A-type lanthanum sesquioxide, $\mathrm{O_{i}}$–$\mathrm{O_{i}}$ center, charge -1, spin 1/2, about C1 symmetry, nucleus: La with 7 O at 2.32 to 2.78 Å, 4.81 Å from the atom with the most spin
functional: DD-PBE0 on HSE06 geometries
remark: this charge is never the stable one; the isotropic part lacks core polarization
isotropic part of the ¹³⁹La hyperfine tensor: 44.9 MHz
b(¹³⁹La) (A∥ = a$_{iso}$ + 2b): 7.55 MHz